Computed values

tetragonal Ca4P2O (space group I4/mmm, No. 139) by PET-OMAD-S (machine-learned potential) → elastic constant C44 41.11 GPa, Poisson's ratio (Hill average) 0.211, longitudinal speed of sound in a polycrystal 6.824 km/s, transverse speed of sound in a polycrystal 4.132 km/s, elastic Debye temperature 492.2 K